formula  symmetry  method  result
Ni9Ge2S2  I-4m2  DFT-r2SCAN  resistivity × MFP, worst axis 52.2 ×10⁻¹⁶ Ω m²
melilite-type Ba2MnSi2O7  -  r²SCAN+U  elastic tensor component C11 138 GPa; elastic tensor component C12 74.4 GPa; elastic tensor component C13 60.8 GPa; elastic tensor component C33 125 GPa; elastic tensor component C44 39.8 GPa; elastic tensor component C66 42.8 GPa